Computed values

Calculations on the C_O-C_O complex in α-Al2O3 (charge -2, C1 symmetry, local vibrational mode: the highest of 2 found about its light atoms, shared by the defect's C and C) with DFT-r2SCAN (remark: its lab check passed, but had no case like this) yield a vibrational frequency in the harmonic approximation of 1005 cm⁻¹ and a harmonic vibrational frequency with carbon-13 substituted for both of the defect's carbon-12 atoms of 975 cm⁻¹.
With r2SCAN+rVV10, we obtain for the band of the scissor of NH2 bonded to Ga (6 modes per cell) on GaN(10-10) passivated with one NH2 group on every outermost Ga and one H atom on every outermost N (1.0 nm² cell) an intensity-weighted average harmonic wavenumber of 1554 cm⁻¹ and a harmonic frequency with H replaced by D of 1143 cm⁻¹.
With DFT-PBEsol, we obtain for the band of the antisymmetric deformation of CH3 bonded to N (mixed with the umbrella of CH3 bonded to N; the lower in wavenumber of 2 such; 3 modes per cell) at the reacting site after the step Si-H* + Hf(NEtMe)4 → Si-Hf(NEtMe)3* + HNEtMe on hydrogen-terminated silicon (111) with one hydrogen atom on every surface atom (1.2 nm² cell) (remark: the product may have lower forms) an intensity-weighted average harmonic wavenumber of 1367 cm⁻¹.
With ωB97X-D3(BJ), we obtain for gaseous SbOCl2 (name: dichlorooxoantimony) a vibrational wavenumber in the harmonic approximation (mode 1 out of 6, lowest first) of 136 cm⁻¹, a vibrational wavenumber in the harmonic approximation (mode 2 out of 6, lowest first) of 145 cm⁻¹, a vibrational wavenumber in the harmonic approximation (mode 3 out of 6, lowest first) of 164 cm⁻¹, a vibrational wavenumber in the harmonic approximation (mode 4 out of 6, lowest first) of 380 cm⁻¹, a vibrational wavenumber in the harmonic approximation (mode 5 out of 6, lowest first) of 396 cm⁻¹ and a vibrational wavenumber in the harmonic approximation (mode 6 out of 6, lowest first) of 590 cm⁻¹.
With DFT-PBEsol, we obtain for the band of the rock of CH3 bonded to Si (mixed with the antisymmetric Si-C stretch of CH3 bonded to Si; skeletal bend at Si bonded to three C and O; the 2nd highest in wavenumber of 3 such; 8 modes per cell) on α-cristobalite SiO2(101) with OSi(CH3)3 and OH surface densities of 2.4 and 2.4 nm⁻², respectively (1.6 nm² cell) (remark: such values missed their lab check in r2SCAN+rVV10; one of several forms of this termination) an intensity-weighted average harmonic wavenumber of 741 cm⁻¹.
With rev-vdW-DF2, we obtain for the band of the Si-N stretch of NH2 bonded to Si (mixed with the motion of the slab's own bonds; one mode per cell) at the reacting site before the step N-H* + Si(nPr)Cl3 → N-Si(nPr)Cl2* + HCl on NH2/NH-terminated β-Si3N4(0001) (6.0 NH2 nm⁻², 6.0 NH nm⁻²) (1.5 nm² cell) (remark: such values missed their lab check in r2SCAN+rVV10) a vibrational frequency in the harmonic approximation of 815 cm⁻¹.
With ωB97X-D3(BJ), we obtain for gaseous IrOCl (name: chlorooxoiridium) a vibrational wavenumber in the harmonic approximation (mode 1 out of 3, lowest first) of 113 cm⁻¹, a vibrational wavenumber in the harmonic approximation (mode 2 out of 3, lowest first) of 423 cm⁻¹ and a vibrational wavenumber in the harmonic approximation (mode 3 out of 3, lowest first) of 1070 cm⁻¹.
Calculations on the N_O-v_In complex in InGaZnO4 (space group P2/m, no. 10) (Ga and Zn ordered in rows, charge +2, C1 symmetry, local vibrational mode: the 2nd highest of 3, an asymmetric O-N-O stretch) with RPBE at r2SCAN's lattice (remark: its lab check passed, but had no case like this) yield a vibrational frequency in the harmonic approximation of 1134 cm⁻¹.
Calculations on the O_i defect in wurtzite ZnO (space group P63mc, no. 186) (charge 0, C1 but nearly Cs symmetry, local vibrational mode: the 3rd highest of 4, an asymmetric Zn-O-Zn stretch) with DFT-r2SCAN (remark: its lab check passed, but had no case like this; may lie within the host's longitudinal optical band) yield a vibrational frequency in the harmonic approximation of 597 cm⁻¹.
Calculations on the Hf_Zr-H_i complex in baddeleyite (ZrO2) (charge +1, C1 symmetry, local vibrational mode: the 2nd highest of 2, a bend or wag of H across its bond to O) with PBEsol at r2SCAN's lattice yield a vibrational frequency in the harmonic approximation of 908 cm⁻¹.
Calculations on the B_Ge defect in zincblende Si0.5Ge0.5 (an ordered alloy, charge -1, Td symmetry, local vibrational mode: the highest of 2, 3-fold degenerate) with PBEsol at r2SCAN's lattice yield a harmonic frequency calculated in the 64-atom host supercell with one k-point of 603 cm⁻¹.
With DFT-PBEsol, we obtain for the band of the Si-H stretch of SiH bonded to three C (one mode per cell) at the reacting site before the step Cl* + H* → HCl(g) (at two neighbouring top atoms (Si-Cl and Si-H)) on otherwise H-covered 4H-SiC(0001) (1.0 nm² cell) a vibrational frequency in the harmonic approximation of 2123 cm⁻¹.